First-principles data

formula & symmetry & system & theory & remark & result \\
\hline
triclinic Cu$_{3}$Rb$_{2}$Br$_{8}$ & P-1 & - & HSE06 hybrid DFT & - & calculated band gap E$_{g}$ 1.96 eV \\
junction between In$_{0.3125}$Al$_{0.4375}$Ga$_{0.25}$N and GaN grown on GaN(10−10) & - & - & HSE06 + spin-orbit coupling & this method failed a lab check: barrier for holes & valence band offset E$_{v}$(In$_{0.3125}$Al$_{0.4375}$Ga$_{0.25}$N) − E$_{v}$(GaN) -0.066 eV \\
Sr3(BO3)P & P63/mmc & holes & HSE06 + spin-orbit coupling & - & peak τ-scaled power factor σS²/τ at 900 K 57 ×10¹⁰ W/(m K² s) \\
orthorhombic SrY$_{2}$O$_{4}$ (strontium yttrium oxide) & Cmcm & Mn-on-Y substitution, under the most favorable growth conditions for the defect & r²SCAN with HSE06 band edges & further charges may be stable & formation energy at the VBM for charge state +4 -1.03 eV; formation energy at the VBM for charge state +2 -1.28 eV; formation energy at the VBM for charge state +1 -0.76 eV; formation energy at the VBM for charge state 0 1.24 eV \\
trigonal AlInAg$_{2}$O$_{4}$ & P-3m1 & In antisite on the Al site, in equilibrium with the host's decomposition products & r²SCAN with HSE06 band edges & Its formation energy is below zero at every Fermi level, so either the crystal takes up this defect in bulk, or a competing phase that would limit it isn't listed & formation energy at the VBM for charge state 0 -0.81 eV \\
Bi$_{2}$Te$_{3}$ (0001) (R-3m) on top of MgO (100) (Fm-3m) & - & - & r²SCAN+rVV10 with HSE06 band edges & - & valence band offset E$_{v}$(Bi$_{2}$Te$_{3}$) − E$_{v}$(MgO) 1.15 eV; conduction band offset E$_{c}$(Bi$_{2}$Te$_{3}$) − E$_{c}$(MgO) -5.46 eV \\
Ho3Ga5O12 & Ia-3d & at 600 K & r2SCAN meta-GGA & - & median heat-carrier MFP 71 nm; median speed of heat-carrying phonons 3.3 km s⁻¹; κ-weighted median phonon relaxation time 15 ps \\
C2/c Bi2Se3O10(100) on P21/c ZnAs2(100) & - & - & r²SCAN+rVV10 with HSE06 band edges & this method missed its lab check & conduction band offset E$_{c}$(Bi$_{2}$Se$_{3}$O$_{10}$) − E$_{c}$(ZnAs$_{2}$) -0.87 eV \\
WSeS & P-3m1 & - & r²SCAN + spin-orbit coupling & The undoped crystal's own electrons and holes change the coefficient by 10 μV/K or more up to 10¹⁸ per cm³ at 600 K and up to 10¹⁹ at 900 K, and the second set's often at heavier doping and lower temperature too. Those values hang on the gap, and on giving electrons and holes the same relaxation time. r2SCAN usually makes a gap too narrow. HSE06 gives these bands a gap of 0.96 eV & σ$_{c}$/τ (undoped, 600 K) 0.00025 ×10¹⁸ per Ω m s; σ$_{c}$/τ (undoped, 900 K) 0.0072 ×10¹⁸ per Ω m s \\
orthorhombic AuY$_{4}$Se$_{3}$ & Cmmm & 197Au Mössbauer spectroscopy & r2SCAN meta-GGA & - & nuclear quadrupole splitting of Au 3.09 mm/s; electric field gradient V$_{zz}$ at Au 28.3 ×10²¹ V/m²; Au quadrupolar asymmetry parameter η$_{Q}$ 0.42 \\
rutile tin dioxide & P4$_{2}$/mnm & interstitial Sn, under the most favorable growth conditions for the defect & r²SCAN with HSE06 band edges & further charges may be stable & formation energy at the VBM for charge state +3 -2.67 eV; formation energy at the VBM for charge state +2 0.04 eV \\
rhombohedral Sn$_{3}$CoAg$_{2}$Se$_{8}$ & R-3m & - & r²SCAN + spin-orbit coupling & - & magnetocrystalline anisotropy constant 0.060 MJ/m³; anisotropy energy E$_{ani}$ 0.13 meV per magnetic atom \\
triclinic Ni$_{6}$Na$_{5}$O$_{12}$ & P1 & - & r²SCAN+U & - & magnetization M 0.00 μ_B/atom \\
Li2ZnSnS4 & Pc & - & r2SCAN meta-GGA & - & rms displacement u$_{rms}$ of Sn along [100] at T = 298 K 0.099 Å; root mean square displacement (RMSD) of Sn along the crystallographic b axis at 298 K 0.099 Å; square root of the c-axis mean-square displacement (MSD) of Sn at 298 K 0.101 Å; rms displacement u$_{rms}$ of S along [100] at T = 298 K 0.109 Å; root mean square displacement (RMSD) of S along the crystallographic b axis at 298 K 0.112 Å; square root of the c-axis mean-square displacement (MSD) of S at 298 K 0.110 Å \\
Zn$_{0.933}$Pb$_{0.067}$S & F-43m & disordered solid solution & HSE06 hybrid DFT & The cell didn't keep the structure that is given, since its atoms moved up to 1.1 Å from their sites, so its values are those of a distorted form & calculated band gap E$_{g}$ 2.14 eV \\
Fr4RhO4 & C2/m & - & r²SCAN + spin-orbit coupling & - & Rh orbital moment for magnetization along [−0.79 0 1] 0.003 μ_B; O orbital moment for magnetization along [−0.79 0 1] 0.010 μ_B; Rh orbital moment for magnetization along [0.57 0 1] 0.103 μ_B; O orbital moment for magnetization along [0.57 0 1] 0.000 μ_B \\